Calculated properties

crystal	space group	method	result
Ti$_{3}$NbZn$_{4}$	Pmmm, orthorhombic	DFT-r2SCAN	main component V$_{zz}$ of the EFG tensor at Nb 1.92 ×10²¹ V/m²; quadrupole asymmetry parameter for niobium 0.28; magnitude of C$_{Q}$(Nb) 14.8 MHz; Nb NQR frequency ν$_{NQR}$ (highest line) 2.46 MHz
Ba3Sc2AmO9	P-3m1	DFT-r2SCAN	main component V$_{zz}$ of the EFG tensor at Sc 0.66 ×10²¹ V/m²; quadrupole asymmetry parameter for scandium 0.37; magnitude of C$_{Q}$(Sc) 3.51 MHz; Sc NQR frequency ν$_{NQR}$ (highest line) 0.742 MHz
Ca$_{2}$CuGa	P2$_{1}$/m, monoclinic	DFT-r2SCAN	main component V$_{zz}$ of the EFG tensor at Cu -4.52 ×10²¹ V/m²; quadrupole asymmetry parameter for copper 0.13; magnitude of C$_{Q}$(Cu) 24.0 MHz; Cu NQR frequency ν$_{NQR}$ (highest line) 12.1 MHz; main component V$_{zz}$ of the EFG tensor at Ga 3.15 ×10²¹ V/m²; quadrupole asymmetry parameter for gallium 0.04
TiFe$_{2}$Ni	P4/mmm, tetragonal	DFT-r2SCAN	main component V$_{zz}$ of the EFG tensor at Ti -0.70 ×10²¹ V/m²; quadrupole asymmetry parameter for titanium 0.00; magnitude of C$_{Q}$(Ti) 4.19 MHz; Ti NQR frequency ν$_{NQR}$ (highest line) 0.899 MHz; main component V$_{zz}$ of the EFG tensor at Fe -3.00 ×10²¹ V/m²; quadrupole asymmetry parameter for iron 0.49
Ba$_{4}$Pd$_{2}$Au	I-42d, tetragonal	DFT-r2SCAN	main component V$_{zz}$ of the EFG tensor at Ba -3.44 ×10²¹ V/m²; quadrupole asymmetry parameter for barium 0.11; magnitude of C$_{Q}$(Ba) 19.6 MHz; Ba NQR frequency ν$_{NQR}$ (highest line) 9.83 MHz; main component V$_{zz}$ of the EFG tensor at Pd -5.44 ×10²¹ V/m²; quadrupole asymmetry parameter for palladium 0.43
Cs$_{4}$CuGe$_{2}$O$_{7}$	P-1, triclinic	r2SCAN+U	main component V$_{zz}$ of the EFG tensor at Cu -5.63 ×10²¹ V/m²; quadrupole asymmetry parameter for copper 0.27; magnitude of C$_{Q}$(Cu) 29.9 MHz; Cu NQR frequency ν$_{NQR}$ (highest line) 15.1 MHz; main component V$_{zz}$ of the EFG tensor at Ge -10.3 ×10²¹ V/m²; quadrupole asymmetry parameter for germanium 0.60
Sc$_{3}$Ni$_{20}$B$_{6}$	Fm-3m, cubic	DFT-r2SCAN	main component V$_{zz}$ of the EFG tensor at B 0.09 ×10²¹ V/m²; quadrupole asymmetry parameter for boron 0.00; magnitude of C$_{Q}$(B) 0.085 MHz; B NQR frequency ν$_{NQR}$ (highest line) 0.042 MHz
TaNb$_{2}$Al$_{2}$	P4/mbm, tetragonal	DFT-r2SCAN	main component V$_{zz}$ of the EFG tensor at Ta 4.00 ×10²¹ V/m²; quadrupole asymmetry parameter for tantalum 0.00; magnitude of C$_{Q}$(Ta) 306 MHz; Ta NQR frequency ν$_{NQR}$ (highest line) 65.7 MHz; main component V$_{zz}$ of the EFG tensor at Nb -3.08 ×10²¹ V/m²; quadrupole asymmetry parameter for niobium 0.95
Ca$_{2}$Cu$_{3}$InGa$_{4}$	P-4m2, tetragonal	DFT-r2SCAN	main component V$_{zz}$ of the EFG tensor at Ca 1.40 ×10²¹ V/m²; quadrupole asymmetry parameter for calcium 0.31; magnitude of C$_{Q}$(Ca) 1.38 MHz; Ca NQR frequency ν$_{NQR}$ (highest line) 0.293 MHz; main component V$_{zz}$ of the EFG tensor at In -3.88 ×10²¹ V/m²; quadrupole asymmetry parameter for indium 0.00
SrPt$_{3}$Ga$_{6}$	P2$_{1}$/m, monoclinic	DFT-r2SCAN	main component V$_{zz}$ of the EFG tensor at Sr 4.23 ×10²¹ V/m²; quadrupole asymmetry parameter for strontium 0.02; magnitude of C$_{Q}$(Sr) 31.2 MHz; Sr NQR frequency ν$_{NQR}$ (highest line) 5.20 MHz
Ni3Co3S8	R-3m	DFT-r2SCAN	main component V$_{zz}$ of the EFG tensor at Ni -2.07 ×10²¹ V/m²; quadrupole asymmetry parameter for nickel 0.05; magnitude of C$_{Q}$(Ni) 8.13 MHz; Ni NQR frequency ν$_{NQR}$ (highest line) 4.06 MHz
AgInAs2Se6	P-31c	r2SCAN+rVV10	main component V$_{zz}$ of the EFG tensor at As -0.60 ×10²¹ V/m²; quadrupole asymmetry parameter for arsenic 0.00; magnitude of C$_{Q}$(As) 4.50 MHz; As NQR frequency ν$_{NQR}$ (highest line) 2.25 MHz; main component V$_{zz}$ of the EFG tensor at Se 45.8 ×10²¹ V/m²; quadrupole asymmetry parameter for selenium 0.39
C$_{6}$H$_{9}$ClN$_{2}$	P-1, triclinic	r2SCAN+rVV10	main component V$_{zz}$ of the EFG tensor at Cl 34.0 ×10²¹ V/m²; quadrupole asymmetry parameter for chlorine 0.01; magnitude of C$_{Q}$(Cl) 67.3 MHz; Cl NQR frequency ν$_{NQR}$ (highest line) 33.6 MHz
Na$_{3}$Sc$_{2}$TiTe$_{6}$	C2/m, monoclinic	r2SCAN+rVV10	main component V$_{zz}$ of the EFG tensor at Sc -0.41 ×10²¹ V/m²; quadrupole asymmetry parameter for scandium 0.12; magnitude of C$_{Q}$(Sc) 2.20 MHz; Sc NQR frequency ν$_{NQR}$ (highest line) 0.471 MHz; main component V$_{zz}$ of the EFG tensor at Ti 7.29 ×10²¹ V/m²; quadrupole asymmetry parameter for titanium 0.29
Nb$_{6}$Mo$_{3}$Rh	P2$_{1}$/m, monoclinic	DFT-r2SCAN	main component V$_{zz}$ of the EFG tensor at Rh -1.97 ×10²¹ V/m²; quadrupole asymmetry parameter for rhodium 0.63
Ce$_{2}$PbH$_{2}$	I4/mmm, tetragonal	DFT-r2SCAN	main component V$_{zz}$ of the EFG tensor at Pb 16.0 ×10²¹ V/m²; quadrupole asymmetry parameter for lead 0.00; main component V$_{zz}$ of the EFG tensor at H -0.16 ×10²¹ V/m²; quadrupole asymmetry parameter for hydrogen 0.00; magnitude of C$_{Q}$(H) 0.011 MHz; H NQR frequency ν$_{NQR}$ (highest line) 0.008 MHz
Ba2Pd4InGe3	P-4m2	DFT-r2SCAN	main component V$_{zz}$ of the EFG tensor at Ba -1.82 ×10²¹ V/m²; quadrupole asymmetry parameter for barium 0.28; magnitude of C$_{Q}$(Ba) 10.4 MHz; Ba NQR frequency ν$_{NQR}$ (highest line) 5.25 MHz; main component V$_{zz}$ of the EFG tensor at In -1.76 ×10²¹ V/m²; quadrupole asymmetry parameter for indium 0.00
RaLa2F8	C2/m	DFT-r2SCAN	main component V$_{zz}$ of the EFG tensor at Ra 11.5 ×10²¹ V/m²; quadrupole asymmetry parameter for radium 0.25; main component V$_{zz}$ of the EFG tensor at La 8.47 ×10²¹ V/m²; quadrupole asymmetry parameter for lanthanum 0.26; magnitude of C$_{Q}$(La) 42.2 MHz; La NQR frequency ν$_{NQR}$ (highest line) 8.98 MHz
YZnGe	P-6m2, hexagonal	DFT-r2SCAN	main component V$_{zz}$ of the EFG tensor at Y 1.67 ×10²¹ V/m²; quadrupole asymmetry parameter for yttrium 0.00; main component V$_{zz}$ of the EFG tensor at Zn 1.52 ×10²¹ V/m²; quadrupole asymmetry parameter for zinc 0.00; magnitude of C$_{Q}$(Zn) 4.48 MHz; Zn NQR frequency ν$_{NQR}$ (highest line) 1.34 MHz
CaCuAuSi$_{2}$	I-4m2, tetragonal	DFT-r2SCAN	main component V$_{zz}$ of the EFG tensor at Ca 0.31 ×10²¹ V/m²; quadrupole asymmetry parameter for calcium 0.00; magnitude of C$_{Q}$(Ca) 0.307 MHz; Ca NQR frequency ν$_{NQR}$ (highest line) 0.066 MHz; main component V$_{zz}$ of the EFG tensor at Cu -0.49 ×10²¹ V/m²; quadrupole asymmetry parameter for copper 0.00
AgInGa$_{2}$	C2/m, monoclinic	DFT-r2SCAN	main component V$_{zz}$ of the EFG tensor at Ga -5.97 ×10²¹ V/m²; quadrupole asymmetry parameter for gallium 0.03; magnitude of C$_{Q}$(Ga) 24.7 MHz; Ga NQR frequency ν$_{NQR}$ (highest line) 12.3 MHz
Sc$_{3}$Hf$_{2}$Cu$_{3}$	Immm, orthorhombic	DFT-r2SCAN	main component V$_{zz}$ of the EFG tensor at Hf 19.5 ×10²¹ V/m²; quadrupole asymmetry parameter for hafnium 0.42; magnitude of C$_{Q}$(Hf) 1592 MHz; Hf NQR frequency ν$_{NQR}$ (highest line) 335 MHz
KGd$_{2}$CuMo$_{4}$O$_{16}$	C2/c, monoclinic	DFT-r2SCAN	main component V$_{zz}$ of the EFG tensor at K -2.55 ×10²¹ V/m²; quadrupole asymmetry parameter for potassium 0.63; magnitude of C$_{Q}$(K) 3.71 MHz; K NQR frequency ν$_{NQR}$ (highest line) 1.97 MHz; main component V$_{zz}$ of the EFG tensor at Gd -4.98 ×10²¹ V/m²; quadrupole asymmetry parameter for gadolinium 0.54
Hf$_{3}$CuC	Cmcm, orthorhombic	DFT-r2SCAN	main component V$_{zz}$ of the EFG tensor at Cu -3.82 ×10²¹ V/m²; quadrupole asymmetry parameter for copper 0.92; magnitude of C$_{Q}$(Cu) 20.3 MHz; Cu NQR frequency ν$_{NQR}$ (highest line) 11.5 MHz; main component V$_{zz}$ of the EFG tensor at C 0.37 ×10²¹ V/m²; quadrupole asymmetry parameter for carbon 0.26